Q: What does strained cells' levels (r²SCAN, without spin-orbit coupling) give for monoclinic Ba2LaAg5Se6 (space group C2/m, no. 12)?
A: The holes' deformation potential is 1.7 eV.

Task: estimate the strained cells' levels (r²SCAN, without spin-orbit coupling) result for Se8S (space group C2) (temperature: 600, bands: hse06, carriers: holes, doping: 19).
Answer: holes' deformation potential 1.7 eV